Compound & Space group & Case & Theory & E$_{surf}$ [J/m^2] \\
\hline
(110) TaNb$_{10}$ surface & C2/m & film thickness 9.6 Å & GGA-PBEsol & 2.7 \\